At the transition-state theory on r2SCAN+rVV10 level, the reaction Ru(EtCp)2 → C14H17Ru* + H* (by C-H scission, on the surface's metal atoms; Ru(EtCp)2 = bis(ethylcyclopentadienyl)ruthenium) at a full inhibitor layer of bis(dimethylamino)dimethylsilane (bound by SiMe2(NMe2)2 → SiC4H12N* + C2H6N*; 1.1 per nm²) on bare TiN(100) slab (1.78 nm² surface unit cell, gas-phase pressure of 10 Pa) (remark: not checked against measurements; assumes that the H is carried off; from a constrained structure, not a true saddle; other bonds change too; with estimated vibrations) shows a log10 of the net turnover frequency in s⁻¹ at 150 °C, neglecting competing reactions of -10.2, a log10 of the net turnover frequency in s⁻¹ at 250 °C, neglecting competing reactions of -8.5 and a log10 of the net turnover frequency in s⁻¹ at 350 °C, neglecting competing reactions of -7.2.
According to transition-state theory on rev-vdW-DF2//r2SCAN+rVV10, the reaction Mo(PhEt)2 → Mo(PhEt)* + PhEt (Mo(PhEt)2 = bis(ethylbenzene)molybdenum) at a full inhibitor layer of acetic acid (bound by AcOH + NH2* → C2H3O2* + NH3; 4.3 per nm²), less one molecule per cell, on a-Si$_{3}$N$_{4}$ with 4.3 NH$_{2}$/nm² and 4.3 NH/nm² (1.16 nm² surface unit cell, gas-phase pressure of 10 Pa) (remark: not checked against measurements; from a constrained structure, not a true saddle; its edge-sharing tetrahedra may be unusually reactive; one patch of a glass that a learned potential made; other bonds change too; the slab has a lower form; the true top may be higher; with estimated vibrations) has a log10 of the net turnover frequency in s⁻¹ at 150 °C, neglecting competing reactions of -17.5, a log10 of the net turnover frequency in s⁻¹ at 250 °C, neglecting competing reactions of -14.8 and a log10 of the net turnover frequency in s⁻¹ at 350 °C, neglecting competing reactions of -13.0.
According to transition-state theory on optB88-vdW//r2SCAN+rVV10, the reaction [C4H9S]* + Ru(dmpd)2 → dmpd* + [C4H9S]Ru(dmpd) (Ru(dmpd)2 = bis(2,4-dimethylpentadienyl)ruthenium) at a full inhibitor layer of butanethiol (bound by BuSH → C4H9S* + ½ H2; 5.7 per nm²), less one molecule per cell, on clean (0001) facet of Ru (1.57 nm² surface unit cell, gas-phase pressure of 10 Pa) (remark: not checked against measurements; from a constrained structure, not a true saddle; the final products' energy is unknown; with estimated vibrations) has a log10 of the net turnover frequency in s⁻¹ at 150 °C, neglecting competing reactions of -65.5, a log10 of the net turnover frequency in s⁻¹ at 250 °C, neglecting competing reactions of -53.5 and a log10 of the net turnover frequency in s⁻¹ at 350 °C, neglecting competing reactions of -45.3.
According to transition-state theory on optB88-vdW//r2SCAN+rVV10, the reaction [C5H7O2]* + HfI4 → I* + [C5H7O2]HfI3* at a full inhibitor layer of acetylacetone (enol) (bound by Hacac + OH* → C5H7O2* + H2O; 3.3 per nm²), less one molecule per cell, on amorphous HfO$_{2}$ surface with an OH density of 6.7 nm⁻² (1.19 nm² surface unit cell, gas-phase pressure of 10 Pa) (remark: not checked against measurements; from a constrained structure, not a true saddle; one patch of a glass that a learned potential made; the constraint may raise the top; the product can fall back, so it assumes a further step that takes 1 s; with estimated vibrations) has a log10 of the net turnover frequency in s⁻¹ at 150 °C, neglecting competing reactions of -16.1, a log10 of the net turnover frequency in s⁻¹ at 250 °C, neglecting competing reactions of -14.9 and a log10 of the net turnover frequency in s⁻¹ at 350 °C, neglecting competing reactions of -14.9.
At the transition-state theory on optB88-vdW//r2SCAN+rVV10 level, the reaction SiH3(NSi2H6) → SiH3* + NSi2H6* on clean (110) facet of W (1.13 nm² surface unit cell, gas-phase pressure of 10 Pa) (remark: r2SCAN+rVV10 missed its lab check on sticking probabilities; other bonds change too; the product can fall back, so it assumes a further step that takes 1 s; with estimated vibrations) shows a log10 of the net turnover frequency in s⁻¹ at 150 °C, neglecting competing reactions of -4.7, a log10 of the net turnover frequency in s⁻¹ at 250 °C, neglecting competing reactions of -3.9, a log10 of the net turnover frequency in s⁻¹ at 350 °C, neglecting competing reactions of -3.3 and a log10 of the net turnover frequency in s⁻¹ at 450 °C, neglecting competing reactions of -2.9.
At the transition-state theory on r2SCAN+rVV10 level, the reaction O-H* + MoO2Cl2 → O-MoO2Cl* + HCl at a full inhibitor layer of pivalic acid (bound by tBuCOOH + OH* → C5H9O2* + H2O; 3.6 per nm²) on amorphous Al$_{2}$O$_{3}$ surface with an OH density of 7.2 nm⁻² (1.11 nm² surface unit cell, gas-phase pressure of 10 Pa) (remark: not checked against measurements; a higher saddle may lie on the way; from a constrained structure, not a true saddle; one patch of a glass that a learned potential made; other bonds change too; the slab has a lower form; the true top may be higher; with estimated vibrations) shows a log10 of the net turnover frequency in s⁻¹ at 250 °C, neglecting competing reactions of -23.1, a log10 of the net turnover frequency in s⁻¹ at 400 °C, neglecting competing reactions of -18.0 and a log10 of the net turnover frequency in s⁻¹ at 550 °C, neglecting competing reactions of -14.7.
At the transition-state theory on rev-vdW-DF2//r2SCAN+rVV10 level, the reaction [C4H9O3P]H* + MoOCl4 → [C4H9O3P]MoOCl3* + HCl at a full inhibitor layer of butylphosphonic acid (bound by BuPO3H2 → PC4H10O3* + ½ H2; 5.9 per nm²) on clean (110) facet of Mo (1.54 nm² surface unit cell, gas-phase pressure of 10 Pa) (remark: not checked against measurements; each molecule is taken to wait as the bound ion; from a constrained structure, not a true saddle; its electronic state is in doubt; the adsorbed precursor is ionized, so this holds only at about one per cell; the final products' energy is unknown; with estimated vibrations) shows a log10 of the net turnover frequency in s⁻¹ at 250 °C, neglecting competing reactions of -37.2, a log10 of the net turnover frequency in s⁻¹ at 400 °C, neglecting competing reactions of -27.6 and a log10 of the net turnover frequency in s⁻¹ at 550 °C, neglecting competing reactions of -22.6.
According to transition-state theory on rev-vdW-DF2//r2SCAN+rVV10, the reaction O-H* + HfCpCl3 → O-Hf(C5H5)Cl2* + HCl (HfCpCl3 = trichloro(cyclopentadienyl)hafnium) at a full inhibitor layer of bis(dimethylamino)dimethylsilane (bound by SiMe2(NMe2)2 + H* → SiC4H12N* + C2H7N; 2.1 per nm²), less one molecule per cell, on amorphous SiO2 with 4.1 OH per nm² (1.45 nm² cell, gas at 10 Pa) (remark: not checked against measurements; one patch of a glass that a learned potential made; the reference layer relaxed to a lower form; the slab has a lower form; with estimated vibrations) has a log10 of the net turnover frequency in s⁻¹ at 150 °C, neglecting competing reactions of -2.3, a log10 of the net turnover frequency in s⁻¹ at 250 °C, neglecting competing reactions of -2.1 and a log10 of the net turnover frequency in s⁻¹ at 350 °C, neglecting competing reactions of -2.0.
At the transition-state theory on r2SCAN+rVV10 level, the reaction [C6H6N]* + Hf(NMe2)4 → NMe2* + [C6H6N]Hf(NMe2)3 (Hf(NMe2)4 = tetrakis(dimethylamido)hafnium) at a full inhibitor layer of aniline (bound by aniline + OH* → C6H6N* + H2O; 4.2 per nm²), less one molecule per cell, on OH-covered Cu$_{2}$O(100) (5.6 bridging OH per nm²), a model for native Cu oxide (1.43 nm² surface unit cell, gas-phase pressure of 10 Pa) (remark: not checked against measurements; a higher saddle may lie on the way; an unconfirmed saddle; in the adsorbed product the ligand only bridges to the surface; the separated products may be too high; with estimated vibrations) shows a log10 of the net turnover frequency in s⁻¹ at 150 °C, neglecting competing reactions of -27.4, a log10 of the net turnover frequency in s⁻¹ at 250 °C, neglecting competing reactions of -23.4 and a log10 of the net turnover frequency in s⁻¹ at 350 °C, neglecting competing reactions of -20.7.
According to transition-state theory on optB88-vdW//r2SCAN+rVV10, the reaction Hacac → acac* + H* (by O-H scission, opening one of the surface's Si-Si bonds; Hacac = acetylacetone (enol)) on dimerized Si(100)-(2×1) surface saturated with one H atom per dimer atom (1.18 nm² surface unit cell, gas-phase pressure of 10 Pa) (remark: r2SCAN+rVV10 missed its lab check on sticking probabilities; the product can fall back, so it assumes a further step that takes 1 s; the saddle may be that of another motion; with estimated vibrations) has a log10 of the net turnover frequency in s⁻¹ at 150 °C, neglecting competing reactions of -10.6, a log10 of the net turnover frequency in s⁻¹ at 250 °C, neglecting competing reactions of -8.7, a log10 of the net turnover frequency in s⁻¹ at 350 °C, neglecting competing reactions of -8.0 and a log10 of the net turnover frequency in s⁻¹ at 450 °C, neglecting competing reactions of -8.7.
According to transition-state theory on rev-vdW-DF2//r2SCAN+rVV10, the reaction O-[C3H9Si]* + Hf(NMe2)4 → O-Hf(NMe2)3* + [C3H9Si]NMe2 (Hf(NMe2)4 = tetrakis(dimethylamido)hafnium) at a full inhibitor layer of (dimethylamino)trimethylsilane (bound by SiMe3(NMe2) + H* → SiC3H9* + C2H7N; 3.4 per nm²), less one molecule per cell, on amorphous TiO$_{2}$ surface with an OH density of 4.1 nm⁻² (1.46 nm² surface unit cell, gas-phase pressure of 10 Pa) (remark: not checked against measurements; an unconfirmed saddle; one patch of a glass that a learned potential made; with estimated vibrations) has a log10 of the net turnover frequency in s⁻¹ at 150 °C, neglecting competing reactions of -22.2, a log10 of the net turnover frequency in s⁻¹ at 250 °C, neglecting competing reactions of -19.1 and a log10 of the net turnover frequency in s⁻¹ at 350 °C, neglecting competing reactions of -17.0.
According to transition-state theory on ωB97M-V//r2SCAN+rVV10, the reaction OH* + EtOH → OEt* + H2O (EtOH = ethanol) on model native oxide of W: a-WO$_{3}$, 4.1 OH nm⁻² (1.46 nm² surface unit cell, gas-phase pressure of 10 Pa) (remark: r2SCAN+rVV10 missed its lab check on sticking probabilities; one patch of a glass that a learned potential made) has a log10 of the net turnover frequency in s⁻¹ at 150 °C, neglecting competing reactions of -7.0, a log10 of the net turnover frequency in s⁻¹ at 250 °C, neglecting competing reactions of -5.7, a log10 of the net turnover frequency in s⁻¹ at 350 °C, neglecting competing reactions of -4.9 and a log10 of the net turnover frequency in s⁻¹ at 450 °C, neglecting competing reactions of -4.3.
At the transition-state theory on r2SCAN+rVV10 level, the reaction Hf(NMe2)4 → C8H23HfN4* + H* (by C-H scission; Hf(NMe2)4 = tetrakis(dimethylamido)hafnium) at a full inhibitor layer of diethyl sulfide (bound by Et2S → C4H9S* + ½ H2; 2.7 per nm²) on clean (111) facet of Cu (1.48 nm² surface unit cell, gas-phase pressure of 10 Pa) (remark: not checked against measurements; a product has no bond to the surface, and might desorb; assumes that the H is carried off; the inhibitors move aside, over an unknown barrier; with estimated vibrations) shows a log10 of the net turnover frequency in s⁻¹ at 150 °C, neglecting competing reactions of -15.4, a log10 of the net turnover frequency in s⁻¹ at 250 °C, neglecting competing reactions of -13.5 and a log10 of the net turnover frequency in s⁻¹ at 350 °C, neglecting competing reactions of -12.2.